Computed values

PET-OMAD-S (machine-learned potential) run on Sc4AsTeSeS [P2/m] finished: volume = 20 Å³/atom
BEEF-vdW run on RuIrCo [P3m1] finished: formation energy = 0.0 eV/atom
PET-OMAD-S (machine-learned potential) run on CdZn2Bi2 [P-3m1] finished: elastic constant C44 = 14.31 GPa, Poisson's ratio (Hill average) = 0.388, longitudinal speed of sound in a polycrystal = 2.703 km/s, transverse speed of sound in a polycrystal = 1.158 km/s, elastic Debye temperature = 132.8 K
r2SCAN meta-GGA run on ordered Ta8CuAuAl0.5Ga1.5 [I422], at p = 3 GPa finished: volume = 17 Å³/atom
HLE16 run on carbon diselenide [P42/mnm] (remark: doubtful) finished: hole mass (harmonic mean over directions) = 1.299 m_e
DFT (PBEsol) run on K2MgCl2I2 [I4/mmm], at p = 1.5 GPa finished: volume = 29 Å³/atom
HSE06 hybrid DFT run on Gd2MoO2 [I4/mmm], uniaxially strained by +2% along [001] finished: largest spin moment on one atom = 6.866 μB
HSE06 hybrid DFT run on Rb2NiF5 [P4/mmm], AFM, alternating (100) planes finished: magnetic moment = 0.0 μB/atom
revTPSS run on HfTiFe3As2 [R3m] finished: volume = 13 Å³/atom
DFT (PBEsol) run on Sr6N2BiAs [Fm-3m] finished: lowest optical phonon at the zone centre (negative if imaginary) = -31.87 cm⁻¹
r2SCAN meta-GGA run on ordered Sc0.25Al0.75N [R3m] finished: density = 3.314 g/cm³, mean distance to the nearest neighbour = 1.913 Å, lattice constant a = 3.166 Å, lattice constant c = 31.51 Å, mean distance from the Sc site to its 4 nearest neighbours = 2.051 Å
r2SCAN meta-GGA run on In2Ga2B4AsP7 [P1], P1 order with 25% unlike pairs finished: formation energy = -0.2 eV/atom